Computed values

We ran r²SCAN+rVV10 on Sc2Bi2TeSe (space group P4mm) (+2% biaxial strain in the (100) plane, other dimensions held) and found that its electronic DOS in a window of about ±0.2 eV centered on the Fermi energy is 0.121 states/eV per atom, its strain energy Es is 8.000 meV per atom and its average of the two in-plane principal stresses (tension taken as positive) is 2.381 GPa.
When Mo2IrO6 (space group P-3m1) is calculated with r²SCAN+rVV10 (remark: not the ground state), the electronic DOS in a window of about ±0.2 eV centered on the Fermi energy is 0.161 states/eV per atom, the spin polarization near the Fermi level is -13.73 % and the largest atomic spin magnetic moment is 1.782 μ_B.
We ran TM on ScTiN2 (space group P4/mmm) and found that its electronic DOS in a window of about ±0.2 eV centered on the Fermi energy is 0.287 states/eV per atom and its mean Fermi speed is 6.489 10⁵ m/s.
When Cr3Au5 (space group Cmmm) (at 6 GPa) is calculated with HSE06 hybrid DFT (remark: not the ground state), the electronic DOS in a window of about ±0.2 eV centered on the Fermi energy is 0.272 states/eV per atom, the spin polarization near the Fermi level is -4.54 % and the largest atomic spin magnetic moment is 4.138 μ_B.